Calculations on tetragonal Rb₄WO₅ (space group I4, tetragonal) with PBEsol yield a direction-averaged optical dielectric constant of 3.100, an isotropically averaged refractive index n(λ → ∞) of 1.761 and a birefringence (n_e − n_o) of -0.113. With vdW-DF2, we obtain for tetragonal NiIn₂S₄ (space group I4̄, tetragonal) (remark: doubtful: it includes the strain energy of another functional's geometry) a formation energy from the elements of -0.55 eV per atom. Calculations on monoclinic ordered Cs₀.₅Rb₀.₅IO₃ (space group Pm, monoclinic) with HSE06 yield an average nearest-neighbor distance at the 12-coordinate Rb site of 3.316 Å. Calculations on Pb3Cd2S5 (space group C2/m) with r2SCAN yield a mean atomic volume of 24.2 Å³/atom. Calculations on rhombohedral CdSe (space group R3m, rhombohedral) with r2SCAN yield a bulk modulus B of 52 GPa. As measured, CdSe (P63mc) has a bulk modulus of 53.2 GPa (ultrasonics). With mBEEF, we obtain for monoclinic Ag₅BiO₅ (space group C2/m, monoclinic) (+1.6% biaxial strain in the (001) plane) a density of states within about 0.4 eV of the Fermi energy of 0.356 states/eV per atom. Calculations on In4Sn3 (space group R-3m) with r2SCAN yield a lattice parameter a of 4.406 Å, a lattice parameter c of 35.70 Å, a D_calc of 6.769 g/cm^3 and an average nearest-neighbour interatomic distance of 3.023 Å. Calculations on trigonal LaGaN₂ (space group P3₁21, trigonal) (-1.2% uniaxial strain along [0001]) with r2SCAN yield a hole conductivity effective mass (directional harmonic mean) of 1.261 mₑ, an energy relative to the unstrained structure of 1.290 meV/atom and a uniaxial stress (+ tensile, − compressive) of -2.102 GPa.